Si vacancy near the Al<sub>2</sub>O<sub>3</sub>/4H-SiC(0001) interface, 1.4 Å into the 4H-SiC from interface 2, the C face, (000-1), of 4H-SiC against Al2O3, at a site bonded to 4 C, Fermi level at the VBM of 4H-SiC, against Si
functional: HSE06
remark: one site in one model; the defect moves or rebonds away from this site; includes a wider rearrangement of the stack; not converged with the cell's size; not checked against measurements
formation energy, charge state +2: -1.82 eV

polar orthorhombic (Pca21) HfO2 with Ti on 12.5% of the cation sites, (001) film at 0% biaxial strain, one quasi-random Hf28Ti4O64 cell, uniform polarization reversal through the tetragonal structure
functional: r2SCAN+rVV10
transition-state cell volume normalized per cation site: 32.65 Å3
calculated band gap E<sub>g</sub> (at the transition state): 3.52 eV

ordered Ga<sub>0.25</sub>Al<sub>0.75</sub>P (P-43m), N in an interstitial position, an ordered alloy, with the pure elements as reservoirs
functional: rev-vdW-DF2 with HSE06 band edges
remark: a lower state may be missing; not checked against measurements
formation energy for E<sub>F</sub> in the middle of the band gap: 1.67 eV
defect charge state q (E<sub>F</sub> at midgap): 0.00 e

Gd-substituted Pbca Hf<sub>0.5</sub>Zr<sub>0.5</sub>O<sub>2</sub> (antipolar orthorhombic), Gd/(all cations) = 12.5%, compensating O vacancy site fraction = 3.12%, clamped to the polar phase's (001) plane at -2% biaxial strain, in its own lowest orientation, one quasi-random Hf14Zr14Gd4O62 cell
functional: r2SCAN
remark: not checked against measurements
minimum pseudocubic lattice parameter: 4.996 Å
intermediate pseudocubic lattice parameter: 5.179 Å
longest pseudocubic axis: 5.308 Å

zirconium orthosilicate (I4<sub>1</sub>/amd), Si vacancy, charge 0, spin 1, about C1 symmetry, nucleus: O with 1 Si at 1.64 Å and 2 Zr at 2.17 to 2.24 Å, 2.65 Å from the atom with the most spin
functional: PBEsol on HSE06 geometries
remark: a lower, rearranged state exists; the state is in doubt
¹⁷O hyperfine coupling (A<sub>xx</sub> + A<sub>yy</sub> + A<sub>zz</sub>)/3: -2.76 MHz
¹⁷O anisotropic hfi parameter (A∥ − a)/2: -2.61 MHz
oxygen-17 quadrupole coupling constant (QCC): -2.16 MHz
spin-up minus spin-down electron count in the atom's Voronoi cell: 0.029 electrons

Si(100)-(2×1):H (one H per dimer atom), reaction Si-H* + SiH3(NSi2H6) → Si-NSi2H6* + SiH4 (ligand's swap with surface hydrogen), 1.18 nm² cell
functional: transition-state theory on rev-vdW-DF2//r2SCAN+rVV10
remark: not checked against measurements
log10 of the rate constant (s⁻¹) for reaction from the adsorbed state at 300 °C: -2.6
log10 of the rate constant (s⁻¹) for reaction from the adsorbed state at 400 °C: -0.6

the gas-phase reaction Hf(CH3)2Cp2 + Si(NH2)4 → Hf(CH3)2(NH2)Cp + Si(NH2)3(cyclo[CHCHCHCHCH]), second reactant: a molecular model of an amino group; surface modeled: silicon nitride
functional: ωB97M-V//ωB97X-D3(BJ)
remark: not checked against measurements
ΔH<sub>rxn</sub> at 298 K: 140.6 kJ mol⁻¹
ΔG<sub>r</sub> at 1 bar and 100 °C: 115.1 kJ mol⁻¹
ΔG<sub>r</sub> at 1 bar and 200 °C: 108.8 kJ mol⁻¹
ΔG<sub>r</sub> at 1 bar and 300 °C: 102.4 kJ mol⁻¹
ΔG<sub>r</sub> at 1 bar and 400 °C: 96.0 kJ mol⁻¹

HfCp(NMe2)3 adsorbed on fluorinated rutile SnO2(110), with 4.7 terminal F and 4.7 bridging F per nm², coverage 0.78 per nm², reacted: its Hf on 2 F, rearranged, and in the adsorbate 5 Hf-C bonds opened and 1 C-N bond formed
functional: rev-vdW-DF2//r2SCAN+rVV10
remark: not checked against measurements; electrons probably enter the slab's conduction band, so it's sensitive to the cell and method; depends on the slab's thickness; other products may be lower
reactive adsorption energy from the gas (negative if exothermic): -3.72 eV

single Re adatom on the Ir(111) surface, unreacted with the surface
functional: r2SCAN+rVV10
remark: this method missed its lab check
single-atom adsorption strength relative to the gas-phase atom (higher = more strongly bound): 5.55 eV

clean (111) surface of copper, O atom (bonded to C and Ge, and to Cu of the surface; O-C 1.43 Å, O-Ge 1.87 Å, O-surface Cu 2.04 Å) of intact adsorbed Ge(OMe)4, coverage 1.14 per nm²
functional: PBEsol ΔSCF on r2SCAN+rVV10 geometries
remark: not checked against measurements; at best metastable, as a reacted form is lower
core-level O 1s binding-energy shift (relative to O bonded to C and Ge in gaseous Ge(OMe)4, after adding the adsorbate-free surface's work function): -1.79 eV

titanium mononitride (Fm-3m), periodically ordered alloy containing 1 Sc_Ti per 8 Ti lattice sites, neutral Ti7ScN8 cell of symmetry Fm-3m, in tension along [100], other stresses relaxed
functional: r2SCAN
σ<sub>true</sub> at 1% tensile strain: 5.21 GPa
σ<sub>true</sub> at 2.5% tensile strain: 11.8 GPa
σ<sub>true</sub> at 5% tensile strain: 20.3 GPa
σ<sub>true</sub> at 7.5% tensile strain: 26.5 GPa
σ<sub>true</sub> at 10% tensile strain: 30.6 GPa
σ<sub>true</sub> at 12.5% tensile strain: 32.7 GPa

rutile titania (P4<sub>2</sub>/mnm), Ni-on-Ti substitution, charge -2, spin 1, about D2h symmetry, nucleus: Ti with 6 O at 1.87 to 2.01 Å, 2.9 Å from the atom with the most spin, mean of 2 alike
functional: DD-PBE0 on HSE06 geometries
remark: hardly checked against measurements for such a metal
isotropic hyperfine parameter a for ⁴⁷Ti: 0.35 MHz
⁴⁷Ti anisotropic hyperfine coupling b (A∥ = a + 2b): -0.16 MHz